Simulation summary

gaseous Mo(MeCp)⁻ (septet, anion of: (methylcyclopentadienyl)molybdenum) was studied in ωB97M-V//ωB97X-D3(BJ) (remark: the singlet is spin-contaminated, so the true gap may differ much), where its electronic energy of the singlet relative to the septet equals 0.64 eV. Within PBE0-D3(BJ)//ωB97X-D3(BJ), gaseous MoCp⁻ (septet, anion of: (cyclopentadienyl)molybdenum) (remark: the singlet is spin-contaminated, so the true gap may differ much) is found to have an electronic energy of the singlet relative to the septet of 0.81 eV.